{"formula": "unsupported 6-cation-layer ZrO2 (110) slab cleaved from the tetragonal P42/nmc phase", "case": "indexed on a 3.6 × 3.6 × 5.2 Å cell, with 1 × (3 O replaced by 2 N) on each face per 26 Å² cell", "xc": "HSE06 on r2SCAN+rVV10 geometries", "remark": "this method missed its lab check; it may have no barrier to the lower form; only metastable; the k-mesh can miss a band edge", "ionization energy from the bulk VBM averaged over both surfaces [eV]": 9.04}
{"formula": "freestanding (101)-oriented Hf0.5Zr0.5O2 thin film 8 cation layers thick, cut from the ferroelectric orthorhombic Pca2_1 phase", "case": "polar axis c, Hf and Zr in alternate planes, with 3 NH3 taken up on each face per 37 Å² cell", "xc": "r2SCAN+rVV10", "remark": "not checked against measurements; it may have no barrier to the lower form; some molecules are loosely bound and turn easily; sensitive to the arrangement of H; only metastable; the k-mesh can miss a band edge", "ionisation energy of the positively polarised face [eV]": 3.35, "ionization energy of the negative polar surface [eV]": 4.44, "P+ surface electron affinity [eV]": 0.93, "electron affinity χ of the negatively poled surface [eV]": 2.02, "theoretical energy band gap (counting any surface states) [eV]": 2.42}
{"formula": "a free-standing (111) film of 5 cation layers cut from rhombohedral (R3) HfO2", "case": "indexed on a 5.1 × 5.1 × 5.1 Å cell, with 4 H2O taken up on each face per 44 Å² cell, faces named by its polarization as cut", "xc": "r2SCAN+rVV10", "remark": "not checked against measurements; the film left that phase as it relaxed, and what it became depends on the search; some molecules are loosely bound and turn easily; sensitive to the arrangement of H; the k-mesh can miss a band edge", "ionization energy of the negative polar surface [eV]": 6.16, "P+ surface electron affinity [eV]": 1.75, "electron affinity χ of the negatively poled surface [eV]": 1.01}
{"formula": "m-ZrO2 (001) slab in vacuum (P21/c, 6 cation layers)", "case": "2×1 cell, bare, doped with 2 Dy for Zr and 1 O vacancy per 54 Å² cell, dopants in the second cation layer", "xc": "r2SCAN+rVV10", "remark": "not checked against measurements; includes a lasting rearrangement of the host; the k-mesh can miss a band edge; 4f levels left out", "E_vac − E_VBM at the surface closest to the dopants [eV]": 7.54, "ionization potential on the side away from the dopants [eV]": 8.11, "dopant-side electron affinity [eV]": 3.32, "surface electron affinity on the side of the slab furthest from the dopant atoms [eV]": 3.89, "theoretical energy band gap (counting any surface states) [eV]": 4.22}
{"formula": "substrate-free film with 6 layers of cations cut parallel to (001) from a theta-phase Al2O3 crystal (C2/m)", "case": "indexed on a 11.8 × 2.9 × 5.6 Å cell, bare", "xc": "HSE06 on r2SCAN+rVV10 geometries", "remark": "not checked against measurements; the k-mesh can miss a band edge", "average ionization potential of the two surfaces [eV]": 9.49, "E_vac − E_CBM averaged over both faces [eV]": 4.48, "theoretical energy band gap (counting any surface states) [eV]": 5.01}
{"formula": "unsupported (100) slab of rutile SnO2 (space group P42/mnm) containing 6 cation layers", "case": "2×1 cell, with 1 × (3 O replaced by 2 N) on each face per 30 Å² cell", "xc": "r2SCAN+rVV10", "remark": "the same calculation in HSE06 missed its lab check; the k-mesh can miss a band edge", "ionization energy from the bulk VBM averaged over both surfaces [eV]": 6.95}
{"formula": "unsupported 6-cation-layer HfO2 (001) slab cleaved from the antipolar Pbca phase", "case": "indexed on a 10.0 × 5.2 × 5.0 Å cell, bare, doped with 1 La for Hf and 1 interstitial H per 52 Å² cell, dopants in the second cation layer", "xc": "one-shot HSE06 on r2SCAN+rVV10 orbitals and geometries", "remark": "not checked against measurements; includes a move of the H to the surface; the k-mesh can miss a band edge", "E_vac − E_VBM at the surface closest to the dopants [eV]": 6.85, "ionization potential on the side away from the dopants [eV]": 7.84, "dopant-side electron affinity [eV]": 1.60, "surface electron affinity on the side of the slab furthest from the dopant atoms [eV]": 2.59, "theoretical energy band gap (counting any surface states) [eV]": 5.25}
{"formula": "unsupported 10-cation-layer (110) film of zinc-blende ZnO (space group F-43m)", "case": "indexed on a 4.5 × 4.5 × 4.5 Å cell, 2×2 cell, with 3 H2O taken up on each face per 58 Å² cell", "xc": "r2SCAN+rVV10", "remark": "not checked against measurements; sensitive to the arrangement of H; the k-mesh can miss a band edge", "average ionization potential of the two surfaces [eV]": 4.83, "E_vac − E_CBM averaged over both faces [eV]": 3.41, "theoretical energy band gap (counting any surface states) [eV]": 1.42}
{"formula": "substrate-free cubic CeO2 film (Fm-3m fluorite phase, (100) orientation, 6 cation layers)", "case": "at -2% biaxial strain, bare", "xc": "one-shot HSE06 on r2SCAN+rVV10 orbitals and geometries", "remark": "this method missed its lab check; the k-mesh can miss a band edge", "ionization energy from the bulk VBM averaged over both surfaces [eV]": 8.21}